Computed values

According to DFT-r2SCAN, an O atom (bonded to 2 In, 1 Ga and 1 Zn at 1.86 to 2.27 Å) in amorphous InGaZnO4 (defect-free, quenched sample 1) (remark: such values missed their lab check; a learned potential made the glass) has a ¹⁷O NMR quadrupolar coupling parameter C_Q of 1.75 MHz and a quadrupole asymmetry parameter η of 0.81.
According to r²SCAN with semicore states, an O atom (bonded to 2 In and 2 Zn at 1.97 to 2.19 Å) in amorphous In-Ga-Zn-O (In:Ga:Zn = 1:1:4) (defect-free, quenched sample 2) (remark: such values missed their lab check; a learned potential made the glass) has a ¹⁷O NMR quadrupolar coupling parameter C_Q of 1.81 MHz.